Task: estimate the r2SCAN result for NPaSn (P4/nmm).
Answer: reflectance (450 nm) 53 %, reflectance (550 nm) 54 %, reflectance (633 nm) 53 % and reflectance (650 nm) 53 %